Task: estimate the PBEsol result for GaAlAs₂ (P3m1) (biaxial ε_∥ = -2%, (0001) plane).
Answer: calculated minimum direct band gap 0.876 eV

Q: What does PW91 give for Li2CaGeO4 (I-42m) (-1.5% biaxial strain in the (001) plane)?
A: The average electron effective mass is 0.49 m₀.